Calculated properties

At the LDA on r2SCAN+rVV10 geometries level, a freestanding (11-20)-oriented film of wurtzite ZnO (P63mc, 10 cation layers thick) (with 1 H2O taken up on each face per 29 Å² cell) (remark: not checked against measurements) shows an energy with respect to bulk wurtzite (P63mc) and gas-phase H2O at 0 K of 55.4 meV per cation.
At the DFT (r2SCAN) level, tetragonal Sc1 Sn2 (#141) (r2SCAN structure) shows a resistivity–mean free path product for transport along a, constant-λ approximation of 13.3 ×10⁻¹⁶ Ω m², a ρλ along the c axis at constant λ of 33.8 ×10⁻¹⁶ Ω m² and a resistivity-mean free path product ρλ in the constant-λ approximation (from the orientationally averaged conductivity) of 16.7 ×10⁻¹⁶ Ω m².
According to ωB97M-V/SMD//B3LYP-D4, the second intermediate in the aqueous cleavage of the Ge-H bond of Ge(SiH3)F2-H (a cluster model of SiGe) by HF2⁻ (3 further explicit waters, etchant at 1 mol/L, associative path; at this point: adduct) has a Ge–H(leaving group) Wiberg bond index of 0.86, an intrinsic atomic orbital (IAO) charge on the Ge center of 1.15 e and a net atomic charge of the leaving H from IAO population analysis of -0.16 e.
According to PBE0-D3(BJ)//ωB97X-D3(BJ), the dissociative attachment of a free electron to HNO (gas phase, products NO⁻ and H) (remark: not checked against measurements) has an E_th (thermochemical, 0 K) of 1.67 eV.
According to DLPNO-CCSD(T)/CBS//B3LYP-D4 plus ωB97M-V/SMD solvation, the wet-etch reaction in which aqueous F⁻ breaks the Si-Si bond of silicon modeled as a SiH2(SiH3)-SiH3 cluster (1 further explicit water, etchant at 1 mol/L, associative path) (remark: this method missed its lab check; with so few waters the separated reactants lie too high, so the etchant seems too reactive) has a free energy of the H-transfer transition state TS4 relative to the isolated reactants at 25 °C of 63.8 kJ/mol and a free energy of the product complex with respect to the isolated reactants at 25 °C of -51.8 kJ/mol.
According to detailed balance with unit sticking on RPBE//rev-vdW-DF2, Ir(111) with adsorbed Zn(C2H5)Cl (remark: the same calculation in rev-vdW-DF2 missed its lab check on binding energies; a bond is so stretched that an adsorbate may be little more than its pieces; some starts fell apart, so it may be short-lived) has a log₁₀ of the desorption rate coefficient in s⁻¹ at 200 °C of 10.5, a log₁₀ of the desorption rate coefficient in s⁻¹ at 300 °C of 11.4 and a log₁₀ of the desorption rate coefficient in s⁻¹ at 400 °C of 12.0.
According to CCSD(T)//ωB97X-D3(BJ), the gas-phase dissociation MnMe(CO) → MnMe + CO (remark: not checked against measurements; spin-contaminated; a structure keeps a stray imaginary mode; a ground state's spin is unsure) has a BDE(0 K) of 0.54 eV.
According to r2SCAN+rVV10, the etch step (*O)3SiCl + H2O(g) → (*O)3Si(OH) + HCl(g) (H2O replacing Cl) on crystalline SiO2 in the α-cristobalite form, (101) face, with 4.9 Cl atoms/nm² (1.63 nm² cell) has a TS Bader partial charge on the reacting Si atom of 3.33 e, a TS Bader partial charge on the reacting Cl atom of -0.70 e, a TS Bader partial charge on the reacting O atom of -1.39 e and a TS Bader partial charge on the reacting H atom of 0.64 e.
According to scalar-relativistic Hartree-Fock, a free pair of neutral helium and titanium atoms (lowest electronic state found, relative to the separate atoms) (remark: not checked against measurements) has an energy relative to the separated atoms at R = 0.05 Å of 8935.5 eV, an energy relative to the separated atoms at R = 0.07 Å of 5686.7 eV, an energy relative to the separated atoms at R = 0.1 Å of 3383.7 eV, an energy relative to the separated atoms at R = 0.125 Å of 2395.9 eV, an energy relative to the separated atoms at R = 0.15 Å of 1787.0 eV and an energy relative to the separated atoms at R = 0.2 Å of 1096.4 eV.
At the RPBE//rev-vdW-DF2 level, the reaction CH2N* → HCN* + H* on Ni/Si-terminated NiSi(111) shows a reaction barrier measured from the adsorbed reactant of 1.39 eV.
At the hybrid DFT (HSE06) level, Au on the Si site (Au_Si) in β-trisilicon tetranitride (charge 0, spin 1/2, about C1 symmetry, nucleus: Si with 4 N at 1.69 to 1.74 Å, 1.69 Å from the atom with the most spin, the higher in isotropic coupling's size of 2 such) (remark: the ground state is unsure; the isotropic part lacks core polarization) shows an A_iso(²⁹Si) of 12.8 MHz and an anisotropic HF interaction constant b for ²⁹Si (defined by A∥ = a + 2b) of -1.55 MHz.
At the PBE0-D3(BJ)//ωB97X-D3(BJ) level, the complex formed between CH3CH2SH and Si(O)(OSiH3)3 in the gas phase before they react to yield CH2CH2SH and Si(OH)(OSiH3)3 (doublet; second reactant: a molecular model of a non-bridging oxygen, which is an Si-O radical; surface modeled: silica) (remark: not checked against measurements) shows a H(298 K) − ΣH(free reactants, 298 K) of -76.5 kJ/mol.
According to DD-PBE0 on r2SCAN geometries, an extra Al atom in amorphous SiO2 with one OH group to six Si (charge +2, Fermi level at mid-gap, mean over cells' lowest sites) (remark: not checked against measurements; the glass is a bond-switching model) has an incorporation energy relative to an isolated Al atom of -2.67 eV.
At the binary-encounter-Bethe (BEB) theory on Hartree-Fock orbitals with an ωB97M-V threshold level, gaseous HfCl2(OH)2 (name: dichlorodihydroxohafnium) (remark: not checked against measurements; Hartree-Fock's electronic state may differ from DFT's) shows a total electron ionization cross section at 12 eV of 0.0702 Å², a total electron ionization cross section at 15 eV of 1.23 Å², a total electron ionization cross section at 20 eV of 4.27 Å², a total electron ionization cross section at 30 eV of 8.46 Å², a total electron ionization cross section at 50 eV of 12.0 Å² and a total electron ionization cross section at 70 eV of 12.9 Å².
At the DFT (r2SCAN) level, a Zn atom (with a share of the trapped electrons; neighbours O at 1.93, 2.02 and 2.13 Å; nearest metal Ga at 2.35 Å; 3.72 Å from the defect) at interstitial H (charge -1; as a hydroxyl; nearest metals Ga at 2.4 Å, Zn at 2.4 Å, Ga at 2.7 Å, Ga at 2.9 Å and Ga at 2.9 Å) in amorphous gallium-zinc oxide (2:1 Ga:Zn) (remark: such values missed their lab check; a learned potential made the glass; metals trap two of the electrons, and in HSE06 such forms are almost never as stable as charge +1; includes a lasting rearrangement of the glass) shows a ⁶⁷Zn NMR quadrupolar coupling parameter C_Q of -20.7 MHz and an electric-field-gradient (EFG) asymmetry η of 0.63.
At the RPBE//rev-vdW-DF2 level, C2H5 adsorbed on Pt(111) (1.29 nm² cell) (remark: a forced packing, past saturation) shows a mean formation energy per adsorbate at 10.1 per nm², against CH4(g) and H2(g) of 3.30 eV.
At the LAK on r2SCAN geometries level, an O atom (bonded to 3 In and 1 Ga; 3.74 Å from the defect) at an O vacancy (charge 0; the missing O was bonded to 1 In and 2 Ga; nearest metals Ga at 2.0 Å, In at 2.1 Å, Ga at 2.3 Å, In at 2.4 Å and In at 3.2 Å) in amorphous indium-gallium oxide (2:1 In:Ga) (remark: such values missed their lab check; a learned potential made the glass) shows a ¹⁷O quadrupole coupling C_Q (eQV_zz/h) of -1.59 MHz.
At the DFT (r2SCAN) level, an O atom (neighbours Ga at 1.87 Å (which has 4 O), Zn at 1.92 Å (4 O), Zn at 2.05 Å (4 O), In at 2.27 Å (6 O); 3.22 Å from the defect) at interstitial H (charge -1; as H on metal; nearest metals Ga at 1.5 Å, In at 2.3 Å, Zn at 2.5 Å, Zn at 2.5 Å and Zn at 3.1 Å) in amorphous In-Ga-Zn oxide (In:Ga:Zn = 1:1:4) (remark: such values missed their lab check; a learned potential made the glass; usually not the lowest form at this charge; includes a lasting rearrangement of the glass) shows a ¹⁷O quadrupole coupling C_Q (eQV_zz/h) of 2.21 MHz and an electric-field-gradient (EFG) asymmetry η of 0.52.
At the r2SCAN+rVV10 level, lone Pt adatom on a suspended h-BN sheet, one layer thick, with one SW defect (where it lands from above, in a periodic sheet of 72 atoms) (remark: the atom heals the defect) shows an E_HOMO vs. vacuum level on the side with the atom of -5.37 eV and an E_LUMO vs. vacuum level on the side with the atom of -3.27 eV.
At the LAK on r2SCAN geometries level, a Zn atom (bonded to 4 O; 3.79 Å from the defect) at an O vacancy (charge 0; the missing O was bonded to 3 In and 1 Ga; nearest metals Ga at 1.6 Å, In at 1.8 Å, In at 2.4 Å, In at 2.7 Å and In at 3.4 Å) in non-crystalline In–Ga–Zn oxide with [In]:[Ga]:[Zn] = 3:1:1 (remark: such values missed their lab check; a learned potential made the glass) shows a ⁶⁷Zn NMR quadrupolar coupling parameter C_Q of -31.1 MHz.
According to B3LYP-D4/C-PCM with no outer waters, aqueous [Cu(C3H4N2)(H2O)4]²⁺ (square pyramidal, doublet, ligand bound by 1 ring N, protonated at ring N; ligand, in any protonation state: imidazole) has a bond distance d(O–H) for the H with the most positive atomic charge of 0.973 Å, a zero point energy E_ZP of 452.0 kJ/mol and a CN_Cu of 5.
At the r2SCAN+rVV10 on r2SCAN geometries level, one impact of a neutral 50 eV Ar atom on bare Si(100), with buckled dimers (p(2×2)) (incident at 55° from the normal, on a line that passes 0.80 Å from Si at the top and 1.31 Å from Si 1.4 Å below the top, slab at 0 K, at the moment of the greatest force on the projectile) (remark: not checked against measurements; one trajectory, not a mean) shows an E_pot − E_pot(slab at rest, projectile at ∞) of 12.89 eV.
According to DD-RSH-CAM, Nb on the C site (Nb_C) in zinc-blende carborundum (remark: a less sure level; a charge may not be stable) has a ZPL position for electron capture by a center of charge +2 of 1.58 eV, a relaxation energy for electron capture in charge state +2 of 0.42 eV, an average vibrational quantum for electron capture by a centre of charge +2 of 57 meV, a lower bound on the Huang–Rhys factor S for electron capture in charge state +2 of 7.5, a classical electron capture barrier ΔE_b (initial charge +2) of 0.80 eV and a luminescence peak if a centre of charge +2 captures an electron radiatively of 1.16 eV.
At the r2SCAN-D4//ωB97X-D3(BJ) level, the gas-phase dissociation TaCl5(CO) → TaCl5 + CO (remark: not checked against measurements) shows a BDE(0 K) of 0.46 eV.
At the ωB97X-D3(BJ) level, gaseous PH2(OtBu)⁺ (doublet, cation of: (tert-butoxy)phosphine) shows a phosphorus–hydrogen distance (centre to ligand) of 1.407 Å, a r(P-O) of 1.539 Å, a hydrogen–phosphorus–hydrogen angle of 109 °, a smallest H–P–O bond angle of 106 ° and a θ_max(H–P–O) of 113 °.
According to r2SCAN+rVV10, tetragonal (P42/nmc) ZrO2 with Lu on 6.25% of the cation sites and Nb on 6.25% of the cation sites (stress-free, one quasi-random Zr28Lu2Nb2O64 cell) has an O effective coordination number of 3.2 and a mean bond length at O sites of 2.144 Å.
According to DFT-PBEsol, polar orthorhombic (Pca21) ZrO2 with Ce on 6.25% of the cation sites ((001) film at -3% biaxial strain, one quasi-random Zr30Ce2O64 cell, single domain, axis 1 the long one and 3 along the polarization as counted from fluorite) (remark: not checked against measurements) has a C44 of 83 GPa, a C55 of 93 GPa and a C66 of 140 GPa.
At the transition-state theory on RPBE//r2SCAN+rVV10 level, the reaction H* + H* → H2(g) (recombinative desorption) at an adatom and the nearest rest atom (N-H and Ga-H) on H-covered GaN(0001)-2×2 with N adatoms (1.05 nm² cell) (remark: r2SCAN+rVV10 missed its lab check on barriers) shows a decadic logarithm of the kinetic constant for passing over the barrier, k in s⁻¹, at 700 °C of -0.9, a decadic logarithm of the kinetic constant for passing over the barrier, k in s⁻¹, at 900 °C of 1.6 and a decadic logarithm of the kinetic constant for passing over the barrier, k in s⁻¹, at 1100 °C of 3.3.
According to DFT (r2SCAN), O_i diffusion in trigonal tantalum heminitride (Ta2N) (#162) (remark: not checked against measurements) has a migration barrier for 3D diffusion without ZPE correction of 2.02 eV and a migration energy for three-dimensional diffusion including zero-point energy of 2.03 eV.
According to DFT (r2SCAN), an O atom (bonded to 2 In, 1 Ga and 1 Zn; 3.51 Å from the defect) at an O vacancy (charge +2; the missing O was bonded to 1 Ga and 3 Zn; nearest metals Zn at 2.1 Å, Zn at 2.4 Å, Ga at 2.5 Å, Ga at 2.9 Å and Zn at 3.2 Å) in non-crystalline In–Ga–Zn oxide with [In]:[Ga]:[Zn] = 1:3:6 (remark: such values missed their lab check; a learned potential made the glass; the structure isn't a minimum in HSE06; includes a lasting rearrangement of the glass) has a ¹⁷O quadrupole coupling C_Q (eQV_zz/h) of -2.11 MHz and an electric-field-gradient (EFG) asymmetry η of 0.78.
At the PBEsol ΔSCF on r2SCAN geometries level, an interstitial F atom next to Ga on the In site (F_i–Ga_In) in bixbyite indium sesquioxide (#206) (charge -1, on the In site with 6 O at 2.18 Å, atom: F with 4 In at 2.19 to 2.56 Å and 6 O at 2.44 to 2.62 Å, part of the defect) (remark: such values missed their lab check, which had only other elements) shows a F 1s XPS chemical shift vs. F on the O site (q = +1) of -1.88 eV.
At the DFT-PBEsol level, a pseudomorphic Pd film on Pt(100) (remark: the same calculation in r2SCAN+rVV10 missed its lab check on wetting) shows a differential formation energy per atom of monolayer 1, unstrained bulk metal reference (wetting if negative) of -0.20 eV, an incremental formation energy per atom of layer 2 vs. unstrained bulk metal of 0.00 eV, an incremental formation energy per atom of layer 3 vs. unstrained bulk metal of 0.01 eV, an excess surface energy of the monolayer-covered substrate over the bare substrate, bulk-metal reference of -0.42 J m⁻², an E_b per atom at 1 ML vs. free atoms (positive = bound) of 4.64 eV and an E_buried − E_overlayer per film atom, for the first monolayer under the top substrate layer of 0.13 eV.